Simulation summary

formula  symmetry  system  theory  remark  formation enthalpy [eV]
Sr$_{3}$In$_{8}$Sn$_{3}$  #12  neutral tin vacancy defect (12-fold site), 28-atom cell, μ$_{i}$ = μ$_{i}$(pure element)  HSE06  doubtful: it includes the strain energy of another functional's geometry  0.31